{"formula": "1T-tin diselenide", "sg": "P-3m1", "case": "+1% [1-100] uniaxial strain", "xc": "PBE+D3(BJ)", "lowest optical phonon at the zone centre (negative if imaginary) [cm⁻¹]": 123.6}
{"formula": "InTe", "sg": "P-6m2", "xc": "SevenNet-0+D3(BJ) (machine-learned potential)", "lowest optical phonon at the zone centre (negative if imaginary) [cm⁻¹]": 10.38}
{"formula": "hexagonal GaBNP", "sg": "P-6m2", "case": "-1% (0001) biaxial strain", "xc": "PET-OMat-S+D3(BJ) (machine-learned potential)", "lowest optical phonon at the zone centre (negative if imaginary) [cm⁻¹]": -48.44}
{"formula": "willemite-II silicon nitride", "lab value": "Si3N4 (amorphous): electronic permittivity 3.8", "xc": "r²SCAN", "lowest optical phonon at the zone centre (negative if imaginary) [cm⁻¹]": 290.8, "mean electronic relative permittivity": 4.374}
{"formula": "half-Heusler yttrium platinum bismuthide", "case": "-0.8% [001] uniaxial strain", "xc": "DFT-LDA", "lowest optical phonon at the zone centre (negative if imaginary) [cm⁻¹]": 125.7}
{"formula": "Ag4SrCS", "sg": "P-6m2", "xc": "SevenNet-l3i5 (machine-learned potential)", "lowest optical phonon at the zone centre (negative if imaginary) [cm⁻¹]": -113.6}
{"formula": "monoclinic ordered CoPdGe0.5Si1.5", "sg": "Pm", "xc": "PET-OMat-S (machine-learned potential)", "lowest optical phonon at the zone centre (negative if imaginary) [cm⁻¹]": 117.1}
{"formula": "TaAs", "sg": "I41md", "case": "+1.6% biaxial strain in the (001) plane", "xc": "rev-vdW-DF2", "lowest optical phonon at the zone centre (negative if imaginary) [cm⁻¹]": 117.3}
{"formula": "CaZrO3", "sg": "P3m1", "case": "+2% biaxial strain in the (0001) plane", "lab value": "unstrained CaZrO3 (orthorhombic perovskite, Pnma): refractive index 2.06 (at 589 nm, greatest principal value)", "xc": "GGA-PBE", "lowest optical phonon at the zone centre (negative if imaginary) [cm⁻¹]": 155.1, "mean electronic relative permittivity": 4.615, "long-wavelength refractive index (mean over directions)": 2.148, "birefringence (extraordinary less ordinary index)": -0.080}
{"formula": "trigonal K2NaCl3", "sg": "P-3m1", "case": "+1.2% (0001) biaxial strain", "xc": "GGA-PBE", "lowest optical phonon at the zone centre (negative if imaginary) [cm⁻¹]": 68.48, "mean electronic relative permittivity": 2.351, "long-wavelength refractive index (mean over directions)": 1.533, "birefringence (extraordinary less ordinary index)": 0.000}
{"formula": "wurtzite AlP", "sg": "P63mc", "xc": "r2SCAN+D4", "lowest optical phonon at the zone centre (negative if imaginary) [cm⁻¹]": 111.5}
{"formula": "rhombohedral SrAu4CTe", "sg": "R3m", "xc": "PET-MAD-S 1.6 (machine-learned potential)", "lowest optical phonon at the zone centre (negative if imaginary) [cm⁻¹]": -39.70}
{"formula": "tetragonal Pb2ZrTaO6", "sg": "P4/mmm", "xc": "SevenNet-0 (machine-learned potential)", "lowest optical phonon at the zone centre (negative if imaginary) [cm⁻¹]": -109.5}
{"formula": "rhombohedral Sc2AlN3", "sg": "R3", "xc": "PET-OMat-S+D3(BJ) (machine-learned potential)", "lowest optical phonon at the zone centre (negative if imaginary) [cm⁻¹]": 131.4}
{"formula": "orthorhombic ordered Sc0.5Al0.5YN2", "sg": "Cmmm", "xc": "GGA-PBEsol", "lowest optical phonon at the zone centre (negative if imaginary) [cm⁻¹]": -214.1}
{"formula": "CoAgAlAs", "sg": "Pm", "xc": "PET-OMat-S (machine-learned potential)", "lowest optical phonon at the zone centre (negative if imaginary) [cm⁻¹]": 50.11}